Task: estimate the r²SCAN result for NiGaAl4 [I4_1/amd].
Answer: compression modulus 101 GPa

Q: What does r²SCAN give for PtAu3 [P-6m2]?
A: The smallest gold–gold separation d_min is 2.84 Å and the smallest platinum–platinum separation d_min is 2.84 Å.

Q: What does r²SCAN give for Sr2AuIn [P21/m]?
A: The atomic volume is 33.0 Å³ per atom.

Task: estimate the r²SCAN result for Rh8Pt [I4/mmm].
Answer: plasma frequency 8.43 eV, Fermi velocity v_F (rms) 5.41 ×10⁵ m/s, ρ_0 × λ 4.00 ×10⁻¹⁶ Ω m², ω_p,min 8.40 eV, largest principal value of ω_p 8.50 eV and ρλ product along the best axis 3.89 ×10⁻¹⁶ Ω m²

Task: estimate the r²SCAN+rVV10 shifted to the HSE06 gap result for C4N4S4Cl2 [Pbca].
Answer: calculated offset of the absorption onset above the band gap 0.01 eV, photon energy at which the direct absorption coefficient reaches 10 μm⁻¹ 1.98 eV and limiting efficiency of a 0.5-micrometre-thick solar cell based on the direct absorption spectrum 26.2 %

Q: What does r²SCAN+rVV10 give for Ba2ZrSe4 [I4/mmm]?
A: The linear pressure coefficient of E_g is -24.2 meV/GPa, the calculated V(dE_g/dV) is 1.29 eV, the calculated logarithmic volume derivative of the minimum direct bandgap is 2.27 eV and the bulk modulus (K) is 53.2 GPa.

Q: What does r²SCAN+rVV10 give for Ca4SnSe5 [C2/m]?
A: The conduction-band density-of-states effective mass is 0.77 m_e, the conduction band effective density of states N_c at 300 K is 1.7e+19 per cm³, the spacing of the two lowest CBs is 0.42 eV, the hole eff. mass is 1.9 m_e, the hole DOS effective mass is 2.8 m_e and the effective density of states for holes at T = 300 K is 1.2e+20 per cm³.

Task: estimate the r²SCAN result for HfNbCuSi2 [C2/m].
Answer: calculated band gap with SOC 0.00 eV

Q: What does r²SCAN shifted to the HSE06 gap give for HoBi2O4Br [P4/mmm] (remark: 4f levels left out)?
A: The calculated offset of the absorption onset above the band gap is 0.74 eV, the photon energy at which the direct absorption coefficient reaches 10 μm⁻¹ is 4.33 eV, the α_dir(589 nm) is 0.00 per μm and the limiting efficiency of a 0.5-micrometre-thick solar cell based on the direct absorption spectrum is 3.3 %.

Q: What does r²SCAN+rVV10 give for Hg2TeO4 [C2/c]?
A: The avg. Bader charge (Hg) is 0.64 e, the avg. Bader charge (Te) is 3.36 e and the avg. Bader charge (O) is -1.16 e.

Task: estimate the r²SCAN+U result for Tl3Ni2PaO6 [C2/m].
Answer: avg. Bader charge (Tl) 0.66 e, avg. Bader charge (Ni) 1.29 e, avg. Bader charge (Pa) 2.87 e and avg. Bader charge (O) -1.24 e

Q: What does r²SCAN+rVV10 give for Ca2Pd2Bi3 [C2/m]?
A: The electronic DOS at the Fermi energy is 0.44 per eV per atom.

Q: What does r²SCAN give for SrCaHf2O6 [Imm2]?
A: The compression modulus is 169 GPa.

Q: What does r²SCAN give for Hf6N5 [C2/m]?
A: The elastic constant C46 is 11.0 GPa.

Q: What does r²SCAN give for NiGe [P63/mmc]?
A: The interband contribution to ε_2 at 3 eV is 9.8 and the interband contribution to ε_2 at 5 eV is 11.

Q: What does r²SCAN+U give for MgV2O4 [P1]?
A: The rigidity modulus is 69.7 GPa, the Young's modulus is 185 GPa, the Poisson's ratio is 0.33, the ρ_calc is 4.22 g cm⁻³, the bulk modulus (K) is 177 GPa and the universal anisotropy factor A_U is 0.44.
In the lab, MgV2O4 (spinel, Fd-3m) shows a density of 4.246 g/cm³ (X-ray density).